{"compound": "4H-SiC", "space_group": "P6_3mc", "system": "carbon antisite on the silicon site neighboring substitutional titanium on the silicon site, 4H structure, charge state 0, defect point group C1", "method": "PBEsol at r2SCAN's lattice", "remark": "the defect has a further local mode, which wasn't calculated", "mean distance from C to 3 C neighbours (for the defect's C) [Å]": 1.639}